Simulation summary

crystal, system, method, remark, Ga 2p BE shift vs. mean Ga BE of the defect-free film [eV]
amorphous indium-gallium oxide (1:5 In:Ga), "Ga atom (with a share of the trapped electrons; neighbours O at 1.82, 1.86 and 1.91 Å; nearest metal Ga at 2.43 Å; 1.27 Å from the defect) at an O vacancy (charge 0; the missing O was bonded to 1 In and 2 Ga; nearest metals Ga at 1.3 Å, Ga at 1.8 Å, In at 2.4 Å, Ga at 3.3 Å and Ga at 3.6 Å)", LAK ΔSCF on r2SCAN geometries, not checked against measurements; a learned potential made the glass, -1.07